DFT results

Si(100)-(2×1), with one Br on each dimer atom, one impact of a neutral 25 eV Ar atom, incident along the normal, aimed at a point 0.1 Å from the highest Si atom, on a line that passes 0.77 Å from Br 2.1 Å above the top and 0.10 Å from Si at the top, slab at 0 K by DFT (r2SCAN) (remark: not checked against measurements; one trajectory, not a mean) => net energy change of the relaxed slab plus any departed species at rest, relative to the pristine slab and the free projectile 3.92 eV